compound, space group, method, E_form [eV/atom]
Sn2Ge7Si, P1, hybrid DFT (HSE06), 0.04